Calculated properties

Calculations on a neutral germanium self-interstitial (Ge_i) in monoclinic Fr2GeAs2 (space group C2/c) (30-atom cell) with DFT-PBEsol yield a largest displacement of a host atom of 0.946 angstrom.
With DFT (r2SCAN), we obtain for a neutral hydrogen interstitial defect (H_i) in trigonal CoRbO6I (space group P312) (27-atom cell) a largest displacement of a host atom of 0.199 angstrom.